DFT results

Q: What does r²SCAN+rVV10 on rev-vdW-DF2 geometries give for an ordered monolayer of the carboxylic acid C12H22O2 (R-COOH → RCOO* + ½ H2, R = undec-10-enyl) on bare Co(0001) (4.76 molecules per nm², 1 per cell) (remark: not checked against measurements; uncertain by about 0.2 μB)?
A: The spin moment change Δms of the FM slab on coating is 0.2 μB per molecule.

Task: estimate the BEEF-vdW on rev-vdW-DF2 geometries result for an ordered monolayer of the amine C6H7N (R-NH2 → RNH2*, R = phenyl) on adsorbate-free Ni(111) surface (3.85 molecules per nm², 2 per cell) (remark: not checked against measurements; uncertain by about 0.2 μB).
Answer: spin moment change Δms of the FM slab on coating -0.2 μB per molecule